{"compound": "Y6Ga2SeS11", "space_group": "Cm", "method": "MACE-MPA-0 (machine-learned potential)", "transverse sound velocity vt of the polycrystalline aggregate [km s⁻¹]": 2.715, "elastic-constant Debye temperature TD [K]": 315.6}
{"compound": "stannite-type ZnCu2SiTe4", "system": "Bi_{Te} center, on 1 of 16 sublattice sites", "method": "AM05", "remark": "doubtful: it includes the strain energy of another functional's geometry", "ΔE_sub [eV]": 1.13}